Simulation summary

A neutral yttrium vacancy (next to 6 Al and 1 Pt) in Al3PtY4 (Pmm2, No. 25) (32 atoms per supercell, pure elements as reference) was studied in HSE06 (remark: doubtful: it includes the strain energy of another functional's geometry), where its ΔEf equals 2.9 eV.

The (101) surface of Ir4Mo5Ni (P4/mmm, No. 123) (10.8 Å slab) was studied in LDA, where its near-Fermi-level density of states (DOS, window half-width ≈ 0.2 eV) equals 0.870 states/eV per atom.

Within SevenNet-0 (machine-learned potential), the (110) surface of Fe2Ir (C2/m, No. 12) (7.9 Å slab) is found to have an E_surf of 2.8 J/m².

Within PBEsol, the (001) surface of CrRu2 (C2/m, No. 12) (12.0 Å slab) is found to have an electron work function of 5.0 eV.